DFT results

Within HSE06, a neutral In antisite on the Nb site (site 3 of 4) in Nb15In [Pm-3m] (in the niobium-rich limit, using a cell of 32 atoms) (remark: doubtful: it includes the strain energy of another functional's geometry) is found to have a ΔE_f of 0.5 eV.